r2SCAN+rVV10 predicts that ZnEt2 adsorbed on GaN(10-10), with one OH on each top Ga and one H on each top N (coverage 1.01 per nm², intact) has a shortest bond from adsorbate Zn to surface O of 2.27 Å and a largest adsorption-induced change in Zn-C bond length of 0.062 Å.

optB88-vdW//rev-vdW-DF2 predicts that the reaction AlH(CH3)2* → Al(CH3)2* + H* on Al-terminated γ-TiAl(110) precovered with 7.3 Br per nm² (supercell area of 1.37 nm²) (remark: the same calculation in rev-vdW-DF2 missed its lab check on clean surfaces' barriers; the layer has a lower arrangement that the search missed; the barrier may be too high, as the path starts above the reactants' lowest state; the saddle has no imaginary mode on a rigid slab; the surface itself rearranges; may include a further rebuilding of the surface; it binds differently on the clean surface) has a TS energy shift, covered minus clean surface, gas-referenced of 0.95 eV.